Computed values

HfPd2Ag3 in P4/mmm by DFT (r2SCAN) -> formation enthalpy -0.34 eV per atom
Ni4Be4P in R3m by DFT (PBEsol) -> formation enthalpy -0.47 eV per atom